At the r²SCAN level, Cr on Ti's site in rutile TiO2 [P42/mnm] (charge +2) (remark: such values missed their lab check, which had only other elements) shows an initial-state Ti 2p core-level binding-energy shift relative to the perfect crystal, averaged over 2 atoms 3.0 Å from the defect center of 0.03 eV, an initial-state Ti 2p core-level binding-energy shift relative to the perfect crystal, averaged over 2 atoms 3.5 Å from the defect center of -0.15 eV and an initial-state Ti 2p core-level binding-energy shift relative to the perfect crystal, averaged over 2 atoms 3.6 Å from the defect center of -0.19 eV.
At the r²SCAN level, the (La_{Sr}–v_{Ti}) defect complex in antiferrodistortive STO (in the q = -3 charge state) (remark: such values missed their lab check, which had only other elements) shows an initial-state Ti 2p core-level binding-energy shift relative to the perfect crystal, averaged over 2 atoms 3.3 Å from the defect center of -0.52 eV, a Sr 3d binding energy shift relative to defect-free bulk in the initial-state approximation (single atom 4.0 Å from the defect centre) of 0.08 eV and an initial-state Ti 2p core-level binding-energy shift relative to the perfect crystal, averaged over 3 atoms 4.9 Å from the defect center of -0.63 eV.